{"formula": "LiSnIO6", "sg": "P312", "case": "(11-22) surface", "xc": "band alignment in G0W0 (on r2SCAN's bands)", "G0W0 ionization potential of the most stable surface [eV]": 9.27, "G0W0 electron affinity [eV]": 6.21}
{"formula": "SrBi₂O₆(0001) surface", "sg": "P3̄1m", "xc": "band alignment in G0W0 (on r2SCAN's bands)", "G0W0 ionization potential of the most stable surface [eV]": 6.77, "G0W0 electron affinity [eV]": 3.65}
{"formula": "CsAs4O6I", "sg": "P6/mmm", "case": "(0001) surface", "xc": "band alignment in G0W0 (on r2SCAN's bands)", "G0W0 ionization potential of the most stable surface [eV]": 7.44, "G0W0 electron affinity [eV]": 2.96}
{"formula": "ilmenite-type TiSnO3", "sg": "R-3", "case": "(0001) surface", "xc": "band alignment in G0W0 (on r2SCAN's bands)", "G0W0 ionization potential of the most stable surface [eV]": 5.44, "G0W0 electron affinity [eV]": 2.91}